Simulation summary

Ti4CN3 (Cmmm), uniaxial [001] strain of +3.6%
functional: DFT (PBE)
lattice constant a: 5.988 Å
lattice constant b: 8.491 Å
lattice constant c: 3.125 Å
density: 5.130 g/cm³
mean distance to the nearest neighbour: 2.120 Å
shortest distance from N to its first shell of neighbours: 2.123 Å

cubic Mn2O3
functional: DFT (PBEsol)
lattice constant a: 9.383 Å
density: 5.077 g/cm³
mean distance to the nearest neighbour: 1.917 Å
shortest distance from Mn to its first shell of neighbours: 1.910 Å
longest distance from Mn to its first shell of neighbours: 2.225 Å
lab value: a = 9.42 Å (bixbyite, mineral, cubic form stabilised by trace Fe), density = 5.032 g/cm³ (bixbyite, Tl2O3 type, 298 K, X-ray density)